clean (110) surface of tungsten, reaction MoCl5 → MoCl4* + Cl* at a full inhibitor layer of benzotriazole (bound by benzotriazole → C6H5N3*; 2.0 per nm²), simulation cell cross-section 1.48 nm²
functional: optB88-vdW//r²SCAN+rVV10
remark: not checked against measurements; an unconfirmed saddle; the inhibitors move aside, over an unknown barrier
ETS − E(separated reactants): -4.71 eV
ΔE‡ shift of the TS level by the inhibitor (inhibited − uninhibited, best site on each): 1.28 eV

amorphous SiO2 surface bearing 4.1 OH groups per nm², reaction O-[C4H12NSi]* + MoO2Cl2 → O-MoOCl2(O[C4H12NSi])* at a full inhibitor layer of bis(dimethylamino)dimethylsilane (bound by SiMe2(NMe2)2 + H* → SiC4H12N* + C2H7N; 2.1 per nm²), simulation cell cross-section 1.45 nm²
functional: optB88-vdW//r²SCAN+rVV10
remark: not checked against measurements; one patch of a glass that a learned potential made; the slab has a lower form
ETS − E(separated reactants): 1.00 eV
barrier height measured from the adsorbed state: 1.88 eV
final-state energy with products adsorbed, relative to reactants at infinite separation: -0.41 eV

clean (0001) surface of ruthenium, reaction [S]* + Ru(tmm)(CO)3 → [S]Ru(tmm)(CO)2* + CO (Ru(tmm)(CO)3 = tricarbonyl(trimethylenemethane)ruthenium) at a full inhibitor layer of benzenethiol (bound by PhSH → C6H5* + S* + ½ H2; 1.9 per nm²), simulation cell cross-section 1.57 nm²
functional: optB88-vdW//r²SCAN+rVV10
remark: not checked against measurements; an unconfirmed saddle
ETS − E(separated reactants): 0.76 eV
barrier height measured from the adsorbed state: 1.47 eV

amorphous HfO2 with 6.7 OH per nm², reaction [C5H7O2]* + Hf(OtBu)4 → OtBu* + [C5H7O2]Hf(OtBu)3* (Hf(OtBu)4 = tetrakis(tert-butoxo)hafnium) at a full inhibitor layer of acetylacetone (enol) (bound by Hacac + OH* → C5H7O2* + H2O; 3.3 per nm²), less one molecule per cell,, 1.19 nm² cell
functional: HSE06-D3(BJ)//r²SCAN+rVV10
remark: not checked against measurements; an unconfirmed saddle; one patch of a glass that a learned potential made
ETS − E(separated reactants): 0.96 eV